Computed values

When TiC2O6 (C222) is calculated with DFT (PBEsol) (remark: doubtful: the cell and its end members may not have kept one structure), the energy relative to the composition-weighted average of TiO2 and CO2 in their P6222 forms is -108.7 meV per atom.